First-principles data

TlBiF4 in No. 166 | GGA-PBEsol (remark: doubtful) | directionally averaged hole effective mass (harmonic mean): 4.245 m_e